| compound | symmetry | system | functional | remark | result |
|---|---|---|---|---|---|
| monoclinic GaTe | C2/m | - | ensemble Monte Carlo (on r2SCAN's valleys corrected by HSE06) | with couplings borrowed from higher states | maximum of the electron velocity–field curve 0.56 10⁷ cm/s; applied field needed to bring electrons to 90% of their highest drift velocity 25 kV/cm; Monte Carlo electron mobility along the field 330 cm² V⁻¹ s⁻¹; mean electron energy ⟨E⟩ (F = 20 kV/cm) 0.065 eV; electron v_avg from x = 0 to 50 nm under an applied field of 20 kV/cm 0.46 10⁷ cm/s; electron drift velocity at 20 kV/cm 0.471 10⁷ cm/s |
| CuAu-ordered GaAlAs2 | - | bands: hse06, direction: fastest, kelvin: 300, field: 100, length: 50, deformation: 0.5 | ensemble Monte Carlo (on r2SCAN's valleys corrected by HSE06, with an input set by hand) | with an input chosen by hand | maximum of the electron velocity–field curve 1.48 10⁷ cm/s; applied field needed to bring electrons to 90% of their highest drift velocity 10 kV/cm; drop in electron drift velocity from its peak to its value at twice the peak field 10 %; electron drift velocity at 100 kV/cm 0.98 10⁷ cm/s; mean electron energy ⟨E⟩ (F = 100 kV/cm) 0.824 eV; electron v_avg from x = 0 to 50 nm under an applied field of 100 kV/cm 2.86 10⁷ cm/s |
| BaZn2O3 | Immm, #71 | - | ensemble Monte Carlo (on r2SCAN's valleys corrected by HSE06) | - | maximum of the electron velocity–field curve 1.96 10⁷ cm/s; applied field needed to bring electrons to 90% of their highest drift velocity 330 kV/cm; Monte Carlo electron mobility along the field 120 cm² V⁻¹ s⁻¹; mean electron energy ⟨E⟩ (F = 100 kV/cm) 0.050 eV; electron v_avg from x = 0 to 50 nm under an applied field of 100 kV/cm 0.81 10⁷ cm/s; electron drift velocity at 100 kV/cm 0.84 10⁷ cm/s |
| BaSrInSbO6 | F-43m, #216 | bands: hse06, direction: fastest, kelvin: 300, field: 156, length: 50, deformation: 0.5 | ensemble Monte Carlo (on r2SCAN's valleys corrected by HSE06, with an input set by hand) | with an input chosen by hand, with imaginary phonons left out | maximum of the electron velocity–field curve 2.56 10⁷ cm/s; applied field needed to bring electrons to 90% of their highest drift velocity 280 kV/cm; electron drift velocity at 156 kV/cm 1.38 10⁷ cm/s; mean electron energy ⟨E⟩ (F = 156 kV/cm) 0.072 eV; electron v_avg from x = 0 to 50 nm under an applied field of 156 kV/cm 1.31 10⁷ cm/s; Monte Carlo electron mobility along the field 130 cm² V⁻¹ s⁻¹ |